Calculated properties

optB86b-vdW predicts that an antiparallel bilayer of Bi2Te3 in AbCaB BaCbA stacking (sites lettered from the bottom, anions in capitals) (remark: not checked against measurements; sensitive to the choice of valence shells) has an energy relative to AbCaB CbAcB stacking of 154.88 meV per unit cell and an interlayer spacing d (between the facing atomic planes) of 3.882 angstrom.